| Crystal | Space group | System | Method | Work function [eV] |
|---|---|---|---|---|
| η-MgZn2 (10-11) | No. 194 | terminated by a half-occupied layer of Mg over 2 Zn | r2SCAN meta-GGA | 4.29 |
| monoclinic FeO4Ru (11-1) | No. 14 | terminated by 0.75 O (out of O) over FeRuO2 | r2SCAN meta-GGA | 5.94 |
| Y3Mg5 | Cmmm | (110) surface, ending in 2 Mg over YMg | r2SCAN meta-GGA | 3.61 |
| hexagonal InMgY (10-10) | No. 189 | terminated by InMgY over Mg | r2SCAN meta-GGA | 3.59 |
| orthorhombic LaNi4Sn (010) | No. 65 | terminated by LaSn over Ni | r2SCAN meta-GGA | 3.34 |
| orthorhombic Ag3Al2Ba (100) | No. 63 | terminated by a half-occupied layer of BaAg over AgAl | r2SCAN meta-GGA | 2.60 |
| L21 Ni2ScSn (100) | - | terminated by ScSn over 2 Ni | r2SCAN meta-GGA | 3.66 |
| orthorhombic Ag2La (001) | No. 74 | terminated by 2 Ag over La | r2SCAN meta-GGA | 3.79 |
| orthorhombic Au2CaLa3 (001) | No. 26 | terminated by La over Ca | r2SCAN meta-GGA | 2.65 |
| monoclinic AsGe2Hg2P3 (001) | No. 5 | terminated by As over Hg | r2SCAN meta-GGA | 4.42 |
| rhombohedral CN3Zr6 (0001) | No. 146 | terminated by N over 3 Zr, N and C | r2SCAN meta-GGA | 4.34 |
| tetragonal H2V (110) | No. 139 | terminated by a half-occupied layer of V over 2 H | r2SCAN meta-GGA | 3.05 |
| La2InGe2 | P4/mbm | (110) surface, ending in La over 2 In | r2SCAN meta-GGA | 2.78 |
| Ag4CuF5 | I4/m | (110) surface, ending in half a plane of F over Ag | r2SCAN meta-GGA | 6.25 |
| tetragonal Ag2Zr (110) | No. 139 | terminated by Ag2Zr over Ag2Zr | r2SCAN meta-GGA | 4.42 |
| tetragonal Al2Ca5In (101) | No. 140 | terminated by a half-occupied layer of Ca over Al, Ca and Ca | r2SCAN meta-GGA | 3.10 |
| tetragonal AuSn4 (101) | No. 88 | terminated by Sn over Sn, Sn, Sn and Au | r2SCAN meta-GGA | 4.31 |
| tetragonal CuIr2O6 (100) | No. 136 | terminated by 2 O (out of 3 O) over O (out of 3 O) and CuIr2 | r2SCAN meta-GGA | 6.76 |
| monoclinic Ag2In5Mg4 (001) | No. 10 | terminated by In over Ag | r2SCAN meta-GGA | 4.13 |
| tetragonal BaMnSb2 (101) | No. 139 | terminated by a half-occupied layer of Sb over Sb and Mn | r2SCAN+rVV10 | 3.99 |
| tetragonal PrSbTe (001) | No. 129 | terminated by Te over Pr | r2SCAN+rVV10 | 5.60 |
| tetragonal Cu2Ge2U (103) | No. 139 | terminated by Cu over Ge | r2SCAN meta-GGA | 3.98 |
| tetragonal Au4Cd2Sr (110) | No. 139 | terminated by a half-occupied layer of Au over SrAu2 | r2SCAN meta-GGA | 4.00 |
| cubic Cu2ZnZr (100) | No. 225 | terminated by 2 Cu over ZrZn | r2SCAN meta-GGA | 4.51 |
| Heusler AlPd2Sc (110) | No. 225 | terminated by AlPd2Sc over AlPd2Sc | r2SCAN meta-GGA | 4.01 |
| tetragonal HfRh4Zn3 (101) | No. 123 | terminated by a half-occupied layer of Rh over HfZn | r2SCAN meta-GGA | 4.08 |
| hexagonal Al3IrY10 (10-11) | No. 194 | terminated by a half-occupied layer of Y over Y and 2 Al | r2SCAN meta-GGA | 3.13 |
| rhombohedral Co4GaMn2Si (0001) | No. 166 | terminated by a half-occupied layer of Ga over Co | r2SCAN meta-GGA | 4.57 |
| orthorhombic Pb2Pt3Se2 (110) | No. 63 | terminated by Se over Pb | r2SCAN meta-GGA | 4.29 |
| rhombohedral Ag2Al7CaSr2 (10-11) | No. 166 | terminated by Al over Sr | r2SCAN meta-GGA | 2.93 |
| tetragonal CuMg4Rh (110) | No. 97 | terminated by a half-occupied layer of Mg over Mg | r2SCAN meta-GGA | 3.51 |
| cubic Laves phase HoIr2 (111) | - | terminated by Ir over Ho | r2SCAN meta-GGA | 3.48 |